Relaxed structures from a DFT study of a Si dangling bond (backed by three Si) near the interface of SiO2 on Si0.75Ge0.25(001) strained to Si

They can include metastable forms and reference structures, such as a clean host or a free molecule. Learned potentials proposed many of the starting structures, and made any amorphous part.

A reaction's end (Ge20H9NO69Si113), relaxed in r2SCAN:
212
Lattice="10.8886 0 0 0 10.8886 0 0.5327 0.1803 30.2467" pbc="T T T"
O 2.748 8.235 0.21
O 8.277 2.727 0.299
Si 1.604 7.126 0.646
Si 4.405 4.139 0.679
Si 3.864 9.361 0.687
Si 1.292 1.347 0.808
Si 7.194 1.589 0.822
Si 7.435 7.415 0.806
Si 9.14 9.139 0.833
Si 9.387 3.804 0.883
Si 2.786 5.434 1.869
Si 8.28 5.55 2.021
Si 5.54 8.235 1.965
Si 2.79 0.064 2.068
Si 5.646 2.793 2.126
Si 0.07 8.216 2.051
Si 10.882 2.639 2.234
Si 8.252 10.881 2.151
Si 4.168 6.799 3.289
Si 4.189 1.423 3.399
Si 1.472 4.093 3.355
Si 9.662 6.816 3.438
Si 1.431 9.575 3.422
Si 6.815 9.564 3.449
Si 6.963 4.177 3.458
Si 9.571 1.302 3.577
Si 2.84 8.184 4.705
Ge 5.481 0.031 4.845
Si 2.835 2.779 4.761
Si 8.271 2.776 4.837
Ge 0.111 5.42 4.809
Ge 5.487 5.47 4.789
Si 8.254 8.199 4.758
Ge 10.964 10.841 4.902
Ge 1.482 1.41 6.2
Ge 6.897 1.42 6.229
Si 4.15 4.094 6.202
Si 9.632 4.07 6.23
Ge 1.503 6.844 6.177
Ge 6.903 6.852 6.193
Si 4.122 9.508 6.191
Si 9.565 9.487 6.24
Si 10.977 2.731 7.609
Si 5.505 2.765 7.592
Si 8.264 5.438 7.564
Si 2.829 5.453 7.589
Si 5.506 8.2 7.579
Si 10.963 8.159 7.573
Si 2.806 10.88 7.575
Si 8.252 10.892 7.598
Si 4.146 1.385 8.915
Si 1.476 4.073 8.941
Si 6.91 4.086 8.938
Si 9.611 6.795 8.924
Si 1.437 9.518 8.927
Si 6.877 9.538 8.944
Si 9.601 1.37 8.963
Si 4.166 6.832 8.955
Si 2.84 2.737 10.316
Si 8.256 2.744 10.33
Ge 5.532 5.433 10.332
Ge 10.959 5.402 10.312
Si 2.806 8.199 10.313
Si 8.255 8.162 10.266
Ge 5.482 10.911 10.313
Ge 10.955 10.856 10.339
Ge 1.491 1.365 11.722
Ge 6.854 1.411 11.743
Si 4.18 4.061 11.737
Si 9.612 4.056 11.741
Ge 1.471 6.788 11.709
Ge 6.936 6.822 11.736
Si 9.558 9.468 11.691
Si 4.121 9.562 11.718
Si 10.897 8.092 13.049
Si 5.508 8.223 13.027
Si 8.186 10.819 13.029
Si 10.99 2.708 13.085
Si 2.864 5.424 13.101
Si 8.29 5.416 13.134
Si 5.496 2.768 13.203
Si 2.814 10.892 13.172
Si 9.566 1.281 14.303
Si 1.507 4.045 14.436
Si 4.215 6.878 14.403
Si 1.379 9.418 14.357
Si 6.935 4.118 14.543
Si 9.606 6.78 14.532
Si 6.833 9.512 14.451
Si 4.142 1.397 14.595
Si 10.855 10.731 15.629
Si 2.763 8.147 15.747
Si 8.325 2.636 15.757
Si 8.22 8.198 15.819
Ge 11.046 5.391 15.853
Ge 5.712 5.722 15.86
Ge 5.529 10.882 15.936
Si 2.978 2.956 15.961
O 1.039 0.838 16.371
Si 10.047 3.588 17.02
Si 4.155 4.58 17.099
Si 9.368 9.722 17.118
Si 7.245 1.117 17.179
Si 1.77 6.554 17.156
Si 3.923 9.582 17.157
Si 0.781 1.983 17.488
O 2.285 2.608 17.467
Ge 6.881 7.154 17.496
O 2.983 5.585 17.68
O 8.326 10.873 17.679
H 2.998 10.515 17.86
O 4.952 3.925 18.356
H 9.666 3.953 18.396
O 9.945 8.931 18.436
O 6.709 1.927 18.488
O 1.063 7.188 18.478
Si 5.315 8.532 18.674
O 11.191 1.23 18.836
O 7.507 4.392 19.048
Si 6.257 3.352 19.106
O 9.538 6.372 19.17
Si 10.573 7.633 19.187
Si 7.956 5.948 19.296
O 5.932 9.823 19.505
O 4.748 7.507 19.835
Si 10.88 1.236 20.417
O 5.798 3.105 20.621
O 9.283 1.19 20.749
O 10.959 8.097 20.688
O 7.617 6.21 20.861
O 4.583 0.782 20.989
O 0.623 2.59 21.005
Si 5.599 10.416 20.985
O 0.626 10.748 21.013
O 3.213 2.982 21.244
Si 4.562 7.668 21.446
Si 4.661 2.33 21.468
Si 10.832 9.408 21.627
O 6.971 10.965 21.62
O 1.563 4.974 21.711
O 3.032 7.274 21.805
O 4.908 9.21 21.827
O 9.247 9.693 21.835
Si 8.54 0.262 21.865
Si 1.759 3.352 21.857
Si 7.005 6.003 22.342
O 5.547 6.7 22.285
Si 2.305 6.085 22.628
O 6.904 4.457 22.823
O 5.134 2.475 23.013
O 0.641 9.135 23.048
O 8.757 0.933 23.312
O 1.56 2.831 23.372
O 3.457 5.275 23.421
O 7.956 6.745 23.408
O 1.29 6.702 23.726
Si 6.149 3.437 23.837
H 2.021 3.267 24.095
Si 0.601 8.063 24.248
O 7.162 2.501 24.676
O 9.972 7.764 24.693
Si 8.081 1.172 24.757
O 5.33 4.323 24.916
Si 3.957 5.165 24.947
Si 8.546 7.023 24.876
O 7.252 10.741 25.203
O 1.316 8.695 25.536
O 2.761 4.299 25.639
O 4.177 6.623 25.585
O 8.776 5.629 25.694
O 7.579 7.973 25.723
O 9.317 1.478 25.781
O 5.461 8.972 26.136
H 9.629 9.298 26.097
H 2.842 10.621 26.14
Si 7.076 9.486 26.277
O 0.746 2.763 26.425
Si 4.6 7.741 26.703
Si 2.158 9.452 26.697
N 8.985 9.622 26.812
Si 10.162 2.266 26.909
Si 2.021 3.639 26.909
H 9.205 10.584 27.041
Si 8.947 5.162 27.235
O 9.336 3.589 27.344
O 3.216 8.373 27.294
O 3.075 2.671 27.652
O 5.242 4.216 27.691
H 9.157 9.077 27.653
O 1.109 9.959 27.836
O 6.842 10.184 27.787
O 1.593 4.837 27.893
O 10.136 6.06 27.926
O 5.374 6.893 27.87
O 5.344 1.505 27.99
O 7.574 5.407 28.036
O 10.373 1.179 28.111
Si 4.546 2.871 28.29
Si 6.001 5.494 28.373
Si 6.065 0.275 28.776
Si 0.517 5.584 28.831
Si 11.09 10.806 28.866
O 9.973 9.799 29.505
O 1.287 6.801 29.568
H 7.722 7.353 29.61
O 4.962 10.309 29.607
O 7.126 0.978 29.782
O 4.431 3.148 29.883
O 10.841 4.511 29.892
O 5.8 5.375 29.989
O 1.036 0.423 30.131
H 2.375 2.518 30.128

A reaction's end (Ge20H9NO69Si113), relaxed in r2SCAN:
212
Lattice="10.8886 0 0 0 10.8886 0 0.5327 0.1803 30.2467" pbc="T T T"
O 2.804 8.182 0.17
O 8.328 2.684 0.261
Si 1.649 7.078 0.611
Si 4.408 4.106 0.661
Si 3.917 9.313 0.655
Si 1.286 1.324 0.784
Si 7.24 1.548 0.771
Si 7.447 7.453 0.781
Si 9.19 9.132 0.848
Si 9.438 3.75 0.869
Si 2.808 5.402 1.869
Si 8.302 5.528 1.938
Si 2.823 0.041 2.003
Si 0.123 8.191 2.016
Si 5.565 8.21 1.994
Si 5.688 2.763 2.076
Si 8.28 10.865 2.147
Si 10.907 2.604 2.252
Si 4.19 6.767 3.291
Si 4.214 1.405 3.353
Si 1.488 4.076 3.354
Si 7.007 4.152 3.408
Si 9.676 6.798 3.382
Si 1.482 9.55 3.385
Si 6.837 9.561 3.449
Si 9.588 1.279 3.584
Si 2.865 2.758 4.736
Si 2.869 8.165 4.695
Si 8.284 8.182 4.731
Ge 5.495 0.028 4.831
Si 8.292 2.765 4.825
Ge 0.116 5.415 4.785
Ge 5.53 5.435 4.761
Ge 0.114 10.808 4.874
Ge 1.508 1.391 6.177
Ge 6.914 1.415 6.216
Si 4.181 4.074 6.181
Si 9.65 4.062 6.215
Ge 1.516 6.833 6.158
Ge 6.932 6.834 6.168
Si 4.146 9.498 6.177
Si 9.596 9.467 6.219
Si 11.003 2.72 7.585
Si 5.528 2.756 7.586
Si 2.853 5.442 7.562
Si 8.287 5.429 7.552
Si 10.987 8.148 7.564
Si 5.534 8.187 7.557
Si 2.828 10.868 7.562
Si 8.279 10.881 7.573
Si 4.166 1.375 8.903
Si 9.623 1.365 8.944
Si 1.5 4.064 8.92
Si 6.932 4.082 8.93
Si 4.187 6.825 8.935
Si 9.634 6.786 8.914
Si 1.459 9.511 8.917
Si 6.902 9.529 8.923
Si 2.863 2.732 10.301
Si 8.281 2.74 10.319
Ge 5.552 5.433 10.32
Ge 10.986 5.394 10.298
Si 2.831 8.193 10.301
Si 8.277 8.157 10.25
Ge 5.506 10.902 10.297
Ge 10.976 10.854 10.326
Ge 1.512 1.365 11.71
Ge 6.871 1.409 11.729
Si 4.199 4.061 11.723
Si 9.637 4.056 11.732
Ge 1.493 6.785 11.699
Ge 6.956 6.826 11.725
Si 9.575 9.467 11.675
Si 4.145 9.56 11.709
Si 10.914 8.094 13.034
Si 5.534 8.228 13.025
Si 8.2 10.816 13.015
Si 11.016 2.709 13.078
Si 2.888 5.424 13.095
Si 8.313 5.422 13.123
Si 5.515 2.772 13.189
Si 2.837 10.896 13.162
Si 9.581 1.28 14.28
Si 1.395 9.421 14.34
Si 1.531 4.049 14.435
Si 4.244 6.878 14.398
Si 6.954 4.125 14.53
Si 9.623 6.792 14.526
Si 6.855 9.52 14.456
Si 4.162 1.409 14.588
Si 10.873 10.741 15.612
Si 8.348 2.641 15.732
Si 2.779 8.149 15.725
Ge 11.065 5.402 15.843
Si 8.246 8.21 15.83
Ge 5.744 5.73 15.866
Ge 5.553 10.905 15.935
Si 3.002 2.964 15.969
O 1.052 0.882 16.315
Si 10.052 3.609 17.007
Si 4.183 4.593 17.106
Si 1.79 6.565 17.146
Si 3.928 9.599 17.123
Si 9.394 9.747 17.123
Si 7.272 1.149 17.18
Si 0.786 1.997 17.461
O 2.294 2.614 17.471
Ge 6.909 7.17 17.523
O 3.003 5.597 17.675
O 8.344 10.894 17.68
H 2.998 10.524 17.829
O 4.989 3.967 18.375
H 9.629 3.973 18.372
O 9.968 8.958 18.445
O 6.771 1.994 18.484
O 1.081 7.206 18.464
Si 5.305 8.548 18.642
O 11.173 1.196 18.776
Si 6.289 3.395 19.136
O 7.52 4.46 19.17
O 9.565 6.407 19.209
Si 10.606 7.662 19.193
Si 7.982 6.015 19.39
O 5.896 9.845 19.483
O 4.725 7.518 19.793
Si 10.889 1.235 20.362
O 5.809 3.105 20.636
O 9.298 1.175 20.722
O 11.016 8.129 20.687
O 0.635 2.609 20.896
O 4.609 0.785 21.046
O 7.707 6.326 20.973
Si 5.602 10.403 20.98
O 0.671 10.778 20.983
O 3.221 2.976 21.267
Si 4.532 7.657 21.402
Si 4.677 2.342 21.493
Si 10.907 9.44 21.628
O 7.005 10.891 21.59
O 1.537 4.971 21.658
Si 8.563 0.251 21.846
Si 1.738 3.35 21.808
O 3.008 7.259 21.762
O 4.903 9.189 21.809
O 9.325 9.712 21.876
O 5.491 6.659 22.229
Si 6.991 6.092 22.412
Si 2.283 6.069 22.585
O 6.969 4.53 22.861
O 5.175 2.523 23.027
O 0.768 9.175 23.025
O 8.71 0.972 23.277
O 1.464 2.812 23.304
O 3.415 5.217 23.371
O 7.703 6.929 23.6
O 1.298 6.703 23.696
Si 6.184 3.498 23.844
H 1.94 3.187 24.052
Si 0.634 8.086 24.206
O 9.976 7.802 24.502
Si 8.055 1.198 24.728
O 7.191 2.567 24.697
O 5.334 4.384 24.901
Si 3.887 5.092 24.901
Si 8.555 7.221 24.94
O 7.119 10.803 25.116
O 1.329 8.652 25.534
O 2.757 4.135 25.572
O 3.968 6.56 25.557
O 9.286 1.377 25.761
O 8.755 5.842 25.78
O 7.843 8.354 25.866
O 5.346 8.836 25.932
Si 6.792 9.563 26.115
H 2.841 10.597 26.101
O 0.755 2.615 26.37
Si 4.48 7.646 26.642
Si 2.132 9.455 26.687
Si 10.146 2.186 26.859
Si 1.997 3.525 26.861
H 9.773 8.695 27.052
O 9.381 3.579 27.174
Si 8.935 5.135 27.228
O 3.202 8.384 27.31
H 10.188 8.217 27.429
O 6.859 10.191 27.62
O 3.04 2.593 27.667
O 5.149 4.183 27.679
O 5.36 6.823 27.731
O 1.54 4.774 27.774
O 1.127 10.002 27.832
O 5.333 1.459 27.99
O 7.517 5.177 27.971
O 10.086 5.966 28.048
O 10.318 1.171 28.114
Si 4.512 2.822 28.293
Si 5.979 5.443 28.333
Si 6.124 0.243 28.724
H 8.326 7.864 28.708
Si 0.547 5.487 28.825
Si 11.042 10.8 28.847
H 6.755 8.155 29.091
N 7.578 7.631 29.349
O 1.355 6.703 29.531
O 9.962 9.78 29.512
O 5.1 10.177 29.55
O 7.209 0.925 29.704
O 4.434 3.089 29.889
O 10.966 4.388 29.902
O 5.736 5.367 29.943
O 0.997 0.431 30.111
H 2.354 2.517 30.121

A reaction's end (Ge20H9NO69Si113), relaxed in HSE06:
212
Lattice="10.8886 0 0 0 10.8886 0 0.5327 0.1803 30.2467" pbc="T T T"
O 2.831 8.179 0.181
O 8.351 2.683 0.283
Si 4.435 4.118 0.631
Si 1.683 7.075 0.627
Si 3.952 9.308 0.641
Si 1.332 1.33 0.792
Si 7.264 1.538 0.768
Si 7.503 7.388 0.8
Si 9.201 9.126 0.82
Si 9.47 3.733 0.892
Si 2.845 5.399 1.868
Si 2.849 0.022 2.002
Si 8.356 5.512 1.984
Si 0.137 8.185 2.008
Si 5.604 8.197 1.955
Si 5.703 2.759 2.05
Si 8.298 10.85 2.141
Si 0.051 2.585 2.264
Si 4.238 1.399 3.338
Si 1.525 4.067 3.347
Si 4.228 6.766 3.273
Si 7.021 4.136 3.402
Si 9.722 6.794 3.4
Si 1.501 9.54 3.376
Si 6.862 9.538 3.431
Si 9.614 1.257 3.579
Si 2.898 2.751 4.726
Si 2.899 8.159 4.674
Si 8.313 8.176 4.723
Si 8.319 2.754 4.807
Ge 0.163 5.406 4.785
Ge 5.555 5.433 4.751
Ge 5.524 10.908 4.807
Ge 0.143 10.797 4.872
Ge 1.556 6.831 6.149
Ge 1.536 1.39 6.164
Ge 6.94 1.405 6.198
Si 4.208 4.071 6.168
Si 9.677 4.055 6.195
Ge 6.959 6.83 6.156
Si 4.17 9.495 6.156
Si 9.62 9.46 6.211
Si 8.318 5.423 7.532
Si 11.016 8.143 7.547
Si 5.558 8.188 7.536
Si 2.857 10.865 7.543
Si 0.139 2.72 7.567
Si 5.556 2.753 7.564
Si 2.886 5.439 7.551
Si 8.306 10.878 7.557
Si 4.192 1.376 8.878
Si 9.648 1.366 8.922
Si 1.526 4.064 8.898
Si 6.961 4.079 8.905
Si 4.215 6.827 8.915
Si 9.661 6.784 8.89
Si 1.486 9.51 8.893
Si 6.927 9.529 8.9
Si 8.305 8.158 10.221
Si 2.889 2.734 10.272
Si 8.307 2.741 10.294
Ge 5.583 5.435 10.292
Ge 11.013 5.398 10.275
Si 2.857 8.196 10.276
Ge 5.534 10.906 10.272
Ge 11.003 10.856 10.297
Si 9.6 9.471 11.643
Ge 1.539 1.369 11.68
Ge 6.896 1.415 11.707
Si 4.224 4.064 11.689
Si 9.659 4.061 11.702
Ge 1.519 6.792 11.676
Ge 6.982 6.831 11.696
Si 4.167 9.566 11.68
Si 11.04 2.717 13.04
Si 10.939 8.109 13.004
Si 5.554 8.235 12.989
Si 8.229 10.817 12.983
Si 2.919 5.428 13.061
Si 8.338 5.428 13.089
Si 2.863 10.901 13.132
Si 5.534 2.781 13.159
Si 9.61 1.289 14.24
Si 1.422 9.435 14.313
Si 1.555 4.056 14.391
Si 4.268 6.886 14.362
Si 6.873 9.527 14.417
Si 6.972 4.137 14.49
Si 9.641 6.807 14.483
Si 4.18 1.418 14.556
Si 10.893 10.755 15.578
Si 8.367 2.65 15.676
Si 2.808 8.158 15.69
Ge 11.092 5.42 15.783
Ge 5.77 5.746 15.831
Si 8.254 8.214 15.787
Si 3.013 2.974 15.931
Ge 5.574 10.912 15.896
O 1.055 0.877 16.321
Si 10.065 3.634 16.937
Si 7.295 1.165 17.133
Si 4.201 4.602 17.063
Si 1.812 6.573 17.102
Si 3.958 9.603 17.092
Si 9.402 9.753 17.065
Si 0.79 2.029 17.427
O 2.3 2.635 17.424
Ge 6.933 7.18 17.495
O 3.023 5.606 17.627
O 8.364 10.907 17.621
H 3.024 10.531 17.784
O 5.018 3.979 18.322
H 9.63 4.015 18.291
O 6.801 2.02 18.428
O 1.093 7.213 18.41
O 9.985 8.959 18.373
Si 5.337 8.569 18.623
O 11.152 1.293 18.763
Si 6.313 3.411 19.092
O 7.542 4.475 19.131
Si 10.627 7.683 19.143
O 9.588 6.428 19.185
Si 8.009 6.025 19.368
O 5.916 9.876 19.449
O 4.782 7.545 19.784
Si 10.902 1.306 20.352
O 5.821 3.119 20.585
O 11.051 8.186 20.617
O 9.324 1.25 20.755
O 0.663 2.667 20.894
O 7.73 6.33 20.942
Si 5.63 10.44 20.944
O 0.695 10.836 20.922
O 4.629 0.814 21.005
O 3.244 3.012 21.251
Si 4.592 7.697 21.392
Si 4.697 2.367 21.457
O 7.035 10.928 21.543
Si 10.941 9.493 21.561
O 1.577 5.018 21.663
O 3.069 7.288 21.738
Si 8.586 0.283 21.838
Si 1.77 3.398 21.802
O 4.934 9.236 21.781
O 9.362 9.755 21.817
O 5.566 6.739 22.239
Si 7.051 6.12 22.406
Si 2.326 6.125 22.575
O 6.947 4.552 22.813
O 0.823 9.235 22.946
O 5.2 2.535 22.988
O 8.705 0.935 23.301
O 1.502 2.856 23.296
O 3.447 5.275 23.372
O 7.831 6.87 23.581
O 1.355 6.784 23.678
Si 6.188 3.526 23.806
H 1.95 3.259 24.044
Si 0.657 8.166 24.14
O 9.996 7.885 24.37
Si 8.041 1.238 24.73
O 7.221 2.624 24.653
O 5.325 4.374 24.882
Si 3.904 5.123 24.898
Si 8.625 7.287 24.952
O 7.041 10.91 25.156
O 1.32 8.772 25.473
O 2.743 4.194 25.562
O 4.019 6.571 25.585
O 7.663 8.407 25.623
O 9.279 1.416 25.762
O 8.809 5.883 25.772
O 5.245 8.934 26.008
Si 6.722 9.616 26.083
H 2.918 10.62 26.129
O 0.737 2.689 26.404
Si 4.457 7.677 26.679
H 9.827 9.241 26.67
Si 2.144 9.497 26.661
Si 10.121 2.242 26.862
Si 2.03 3.547 26.857
N 9.722 8.312 27.052
O 9.306 3.609 27.175
Si 8.966 5.199 27.225
O 3.123 8.355 27.303
H 10.606 8.068 27.468
O 3.118 2.603 27.589
O 5.266 4.174 27.645
O 6.893 10.172 27.618
O 1.639 4.754 27.847
O 5.354 6.866 27.772
H 9.074 8.399 27.823
O 1.118 10.062 27.784
O 5.39 1.461 27.986
O 7.57 5.405 28.01
O 10.312 1.216 28.108
O 10.166 5.904 28.072
Si 4.575 2.83 28.249
Si 5.995 5.474 28.313
Si 6.162 0.23 28.718
Si 11.064 10.858 28.83
Si 0.608 5.45 28.866
O 10.004 9.833 29.514
O 1.385 6.687 29.563
H 7.76 7.332 29.609
O 5.114 10.202 29.551
O 7.245 0.907 29.705
O 4.453 3.132 29.834
O 11.02 4.362 29.947
O 5.769 5.383 29.923
O 1.051 0.483 30.066
H 2.444 2.537 30.174

A reaction's end (Ge20H9NO69Si113), relaxed in HSE06:
212
Lattice="10.8886 0 0 0 10.8886 0 0.5327 0.1803 30.2467" pbc="T T T"
O 2.836 8.224 0.178
O 8.319 2.74 0.267
Si 4.428 4.142 0.623
Si 1.695 7.098 0.58
Si 1.277 1.319 0.718
Si 3.931 9.361 0.674
Si 7.26 1.587 0.789
Si 9.412 3.829 0.852
Si 7.39 7.519 0.862
Si 9.158 9.185 0.879
Si 2.847 5.447 1.859
Si 2.808 0.079 1.989
Si 8.269 5.572 1.968
Si 0.121 8.204 1.974
Si 5.674 2.786 2.055
Si 5.534 8.275 2.057
Si 8.294 0.041 2.173
Si 10.922 2.653 2.178
Si 4.21 1.432 3.34
Si 1.509 4.103 3.313
Si 4.187 6.801 3.314
Si 6.989 4.174 3.404
Si 9.685 6.829 3.37
Si 1.477 9.563 3.354
Si 6.853 9.615 3.466
Si 9.627 1.345 3.566
Si 2.871 2.792 4.716
Si 2.86 8.199 4.69
Si 8.301 8.219 4.719
Ge 5.495 0.072 4.831
Si 8.304 2.805 4.807
Ge 0.132 5.437 4.754
Ge 5.532 5.465 4.765
Ge 0.129 10.841 4.848
Ge 1.515 6.859 6.144
Ge 1.522 1.419 6.158
Ge 6.926 1.455 6.202
Si 4.181 4.104 6.171
Si 9.662 4.097 6.195
Ge 6.946 6.867 6.153
Si 4.148 9.529 6.164
Si 9.606 9.507 6.201
Si 2.857 5.473 7.547
Si 8.303 5.462 7.534
Si 5.541 8.219 7.536
Si 10.992 8.182 7.544
Si 2.84 10.9 7.547
Si 11.01 2.749 7.56
Si 5.537 2.793 7.57
Si 8.287 10.914 7.554
Si 4.179 1.407 8.881
Si 9.632 1.396 8.92
Si 1.508 4.09 8.897
Si 6.945 4.115 8.908
Si 9.643 6.821 8.893
Si 4.196 6.856 8.912
Si 1.47 9.539 8.893
Si 6.912 9.559 8.899
Si 8.286 8.188 10.224
Si 2.874 2.762 10.273
Si 8.292 2.77 10.293
Ge 10.996 5.426 10.272
Ge 5.564 5.465 10.294
Si 2.842 8.224 10.276
Ge 5.519 10.932 10.273
Ge 10.985 10.883 10.298
Si 9.586 9.494 11.647
Ge 1.526 1.391 11.679
Ge 6.885 1.437 11.707
Si 4.211 4.088 11.692
Si 9.647 4.085 11.702
Ge 1.507 6.813 11.675
Ge 6.967 6.856 11.699
Si 4.155 9.589 11.681
Si 11.027 2.737 13.041
Si 10.925 8.124 13.005
Si 5.542 8.257 12.993
Si 8.216 10.839 12.987
Si 2.905 5.449 13.065
Si 8.324 5.449 13.091
Si 2.849 10.922 13.132
Si 5.524 2.801 13.159
Si 9.6 1.306 14.244
Si 1.41 9.45 14.311
Si 1.544 4.071 14.395
Si 4.258 6.903 14.364
Si 6.866 9.543 14.422
Si 6.967 4.151 14.494
Si 9.633 6.819 14.489
Si 4.172 1.435 14.555
Si 10.884 10.768 15.579
Si 8.362 2.664 15.685
Si 2.794 8.171 15.689
Ge 11.079 5.424 15.795
Ge 5.762 5.758 15.832
Si 8.251 8.229 15.794
Si 3.007 2.987 15.931
Ge 5.565 10.928 15.898
O 1.056 0.893 16.305
Si 10.064 3.631 16.959
Si 7.288 1.176 17.136
Si 4.193 4.615 17.064
Si 1.802 6.584 17.102
Si 3.946 9.617 17.087
Si 9.4 9.767 17.077
Si 0.797 2.022 17.435
O 2.301 2.64 17.427
Ge 6.927 7.187 17.497
O 3.015 5.619 17.628
O 8.357 10.92 17.628
H 3.017 10.539 17.794
O 5.009 3.993 18.326
H 9.628 4.011 18.314
O 6.791 2.031 18.432
O 1.085 7.225 18.412
O 9.979 8.972 18.39
Si 5.323 8.568 18.608
O 11.197 1.245 18.765
Si 6.303 3.422 19.094
O 7.532 4.486 19.141
Si 10.621 7.688 19.149
O 9.579 6.435 19.186
Si 8.003 6.034 19.377
O 5.91 9.864 19.444
O 4.753 7.541 19.762
Si 10.918 1.26 20.35
O 5.817 3.129 20.589
O 11.045 8.165 20.632
O 9.329 1.196 20.711
O 0.663 2.626 20.898
Si 5.629 10.419 20.942
O 4.643 0.802 21.01
O 7.747 6.323 20.966
O 0.699 10.8 20.962
O 3.247 2.974 21.271
Si 4.569 7.68 21.369
Si 4.71 2.354 21.463
O 7.037 10.895 21.541
O 1.585 4.983 21.635
Si 10.933 9.458 21.593
O 3.049 7.272 21.726
Si 8.589 0.259 21.816
Si 1.768 3.364 21.802
O 4.929 9.211 21.773
O 9.353 9.725 21.837
O 5.536 6.695 22.197
Si 7.026 6.121 22.407
Si 2.33 6.086 22.553
O 6.989 4.569 22.882
O 5.237 2.524 22.984
O 0.779 9.178 22.993
O 8.721 0.96 23.254
O 1.485 2.849 23.302
O 3.465 5.247 23.343
O 7.732 6.981 23.585
O 1.342 6.716 23.656
Si 6.216 3.497 23.831
H 1.927 3.26 24.049
Si 0.673 8.089 24.177
O 10.031 7.782 24.506
Si 8.102 1.201 24.713
O 7.225 2.56 24.675
O 5.326 4.336 24.891
Si 3.917 5.108 24.875
Si 8.598 7.226 24.928
O 7.197 10.801 25.149
O 2.737 4.213 25.543
O 4.053 6.57 25.529
O 1.387 8.654 25.492
O 9.363 1.399 25.703
O 8.751 5.809 25.709
O 7.953 8.358 25.908
O 5.441 8.828 25.95
Si 6.883 9.558 26.146
H 2.809 10.621 26.199
O 0.832 2.6 26.39
Si 4.554 7.639 26.632
Si 2.139 9.416 26.7
Si 10.207 2.177 26.83
Si 2.096 3.498 26.842
O 9.425 3.563 27.139
Si 9.048 5.141 27.155
O 3.257 8.369 27.278
O 3.236 2.581 27.51
O 5.393 4.164 27.675
O 5.431 6.8 27.71
O 6.927 10.181 27.651
O 10.331 5.95 27.771
O 1.055 9.858 27.828
O 1.702 4.641 27.895
O 5.452 1.47 28.03
O 7.703 5.298 28.024
O 10.354 1.131 28.064
Si 4.645 2.85 28.252
Si 6.133 5.472 28.343
Si 6.202 0.237 28.755
Si 0.654 5.491 28.765
H 8.163 7.97 28.771
Si 11.027 10.748 28.824
H 6.612 8.194 29.243
N 7.463 7.695 29.444
O 1.52 6.674 29.461
H 10.074 7.377 29.487
O 9.915 9.785 29.52
O 5.157 10.194 29.578
O 7.282 0.902 29.746
O 4.41 3.172 29.825
O 10.874 4.533 29.868
O 5.826 5.371 29.941
H 2.371 2.461 30.013
O 1.009 0.388 30.069
H 9.96 6.996 30.119
